Compound & Symmetry & System & Theory & Remark & Result \\
\hline
monoclinic HfZrO$_{4}$ & Pc, no. 7 & H-vacancy pair (H$_\text{i}$–V$_\text{Zr}$), an ordered alloy, in its lowest form at each charge & DFT-HSE06 & not checked against measurements & shift of the defect formation energy on -1.5% hydrostatic volume change, q = -1, Fermi level pinned at the valence band maximum 90 meV; shift of the defect formation energy on +1.5% hydrostatic volume change, q = -1, Fermi level pinned at the valence band maximum -99 meV; ΔE$_{form}$ (-2% biaxial strain, (001) plane, q = -1, E$_{F}$ at VBM) -99 meV; ΔE$_{form}$ (+2% biaxial strain, (001) plane, q = -1, E$_{F}$ at VBM) -58 meV; formation energy change ΔE$_{form}$ at the VBM for defect charge -1 (uniaxial stress ∥ [100], -1% strain) -77 meV; formation energy change ΔE$_{form}$ at the VBM for defect charge -1 (uniaxial stress ∥ [100], +1% strain) 63 meV \\
c-Si & - & H at an interstitial site, in its lowest form at each charge & DFT-HSE06 & - & shift of the defect formation energy on -1.5% hydrostatic volume change, q = +1, Fermi level pinned at the valence band maximum 87 meV; shift of the defect formation energy on +1.5% hydrostatic volume change, q = +1, Fermi level pinned at the valence band maximum -84 meV; formation energy relative to the unstrained crystal at -2% biaxial strain in the (001) plane, most stable orientation, defect charge +1, Fermi energy at the valence band edge 237 meV; formation energy relative to the unstrained crystal at +2% biaxial strain in the (001) plane, most stable orientation, defect charge +1, Fermi energy at the valence band edge 24 meV; formation enthalpy change of the defect in charge state +1 with uniaxial loading along [110] to -1% strain, preferred orientation, Fermi energy at the valence-band edge 91 meV; formation enthalpy change of the defect in charge state +1 with uniaxial loading along [110] to +1% strain, preferred orientation, Fermi energy at the valence-band edge -11 meV \\
wurtzite GaN & P6$_{3}$mc, no. 186 & F-F pair (F$_\text{N}$–F$_\text{N}$), in its lowest form at each charge & DFT-HSE06 & not checked against measurements & shift of the defect formation energy on -1.5% hydrostatic volume change, q = +2, Fermi level pinned at the valence band maximum 212 meV; shift of the defect formation energy on +1.5% hydrostatic volume change, q = +2, Fermi level pinned at the valence band maximum -218 meV; ΔE$_{form}$ (-2% biaxial strain, (001) plane, q = +2, E$_{F}$ at VBM) 540 meV; ΔE$_{form}$ (+2% biaxial strain, (001) plane, q = +2, E$_{F}$ at VBM) -379 meV; formation enthalpy change of the defect in charge state +2 with uniaxial loading along [100] to -1% strain, preferred orientation, Fermi energy at the valence-band edge 128 meV; formation enthalpy change of the defect in charge state +2 with uniaxial loading along [100] to +1% strain, preferred orientation, Fermi energy at the valence-band edge -120 meV \\
4H-SiC & - & O-B pair (O$_\text{i}$–B$_\text{C}$), in its lowest form at each charge & DFT-HSE06 & not checked against measurements & shift of the defect formation energy on -1.5% hydrostatic volume change, q = -1, Fermi level pinned at the valence band maximum 312 meV; shift of the defect formation energy on +1.5% hydrostatic volume change, q = -1, Fermi level pinned at the valence band maximum -307 meV; ΔE$_{form}$ (-2% biaxial strain, (001) plane, q = -1, E$_{F}$ at VBM) 857 meV; ΔE$_{form}$ (+2% biaxial strain, (001) plane, q = -1, E$_{F}$ at VBM) -1007 meV; formation enthalpy change of the defect in charge state -1 with uniaxial loading along [100] to -1% strain, preferred orientation, Fermi energy at the valence-band edge -1 meV; formation enthalpy change of the defect in charge state -1 with uniaxial loading along [100] to +1% strain, preferred orientation, Fermi energy at the valence-band edge -278 meV \\
BN & F-43m & vanadium (V, which isn't a vacancy) on B's site, in its lowest form at each charge & DFT-HSE06 & not checked against measurements & hydrostatic strain-induced shift in formation energy for charge state q = 0 at ΔV/V = -1.5% 418 meV; hydrostatic strain-induced shift in formation energy for charge state q = 0 at ΔV/V = +1.5% -408 meV; change in defect formation energy at -2% biaxial strain in the (001) plane, most favorable orientation, charge state 0 857 meV; change in defect formation energy at +2% biaxial strain in the (001) plane, most favorable orientation, charge state 0 -858 meV; E$_{form}$(ε = -1%) − E$_{form}$(ε = 0), uniaxial σ ∥ [110], q = 0, lowest-energy orientation 213 meV; E$_{form}$(ε = +1%) − E$_{form}$(ε = 0), uniaxial σ ∥ [110], q = 0, lowest-energy orientation -220 meV \\
beta-Ga$_{2}$O$_{3}$ & - & O-Sn pair (O$_\text{i}$–Sn$_\text{Ga}$), in its lowest form at each charge & DFT-HSE06 & not checked against measurements & shift of the defect formation energy on -1.5% hydrostatic volume change, q = -1, Fermi level pinned at the valence band maximum 213 meV; shift of the defect formation energy on +1.5% hydrostatic volume change, q = -1, Fermi level pinned at the valence band maximum -207 meV; ΔE$_{form}$ (-2% biaxial strain, (001) plane, q = -1, E$_{F}$ at VBM) 357 meV; ΔE$_{form}$ (+2% biaxial strain, (001) plane, q = -1, E$_{F}$ at VBM) -415 meV; formation energy change ΔE$_{form}$ at the VBM for defect charge -1 (uniaxial stress ∥ [100], -1% strain) -65 meV; formation energy change ΔE$_{form}$ at the VBM for defect charge -1 (uniaxial stress ∥ [100], +1% strain) 64 meV \\
monoclinic HfO2 & P21/c & Tc on Hf's site, in its lowest form at each charge & DFT-HSE06 & the supercell may bias an open shell's anisotropy; not checked against measurements & shift of the defect formation energy on -1.5% hydrostatic volume change, q = +1, Fermi level pinned at the valence band maximum -122 meV; shift of the defect formation energy on +1.5% hydrostatic volume change, q = +1, Fermi level pinned at the valence band maximum 109 meV; ΔE$_{form}$ (-2% biaxial strain, (001) plane, q = +1, E$_{F}$ at VBM) -299 meV; ΔE$_{form}$ (+2% biaxial strain, (001) plane, q = +1, E$_{F}$ at VBM) 183 meV; formation energy change ΔE$_{form}$ at the VBM for defect charge +1 (uniaxial stress ∥ [100], -1% strain) -60 meV; formation energy change ΔE$_{form}$ at the VBM for defect charge +1 (uniaxial stress ∥ [100], +1% strain) 59 meV \\
fcc Cu & - & substitutional Ge & DFT-PBEsol & this method missed its lab check & change in defect formation energy at -1.5% volumetric strain under hydrostatic deformation 57 meV; change in defect formation energy at +1.5% volumetric strain under hydrostatic deformation -55 meV; change in defect formation energy at -2% biaxial strain in the (111) plane 81 meV; change in defect formation energy at +2% biaxial strain in the (111) plane -107 meV; ΔE^f (σ ∥ [100], ε = -1%) 2 meV; ΔE^f (σ ∥ [100], ε = +1%) -10 meV \\